First-principles data

harmonic transition-state theory on r²SCAN+rVV10//rev-vdW-DF2 predicts that the bond-breaking step HCOOH* → CHOH* + O* on bromine-precovered molybdenum (110), 5.3 Br nm⁻² (A = 1.12 nm²) (remark: the same calculation in rev-vdW-DF2 missed its lab check on clean surfaces' barriers; the layer rearranges into a higher form than its reference, and a lower one may exist; an adsorbed state may be short-lived; the barrier may be too high, as the path starts above the reactants' lowest state) has a log10 of the reverse rate constant in s⁻¹ at 300 °C, per site at unit coverages of 0.1.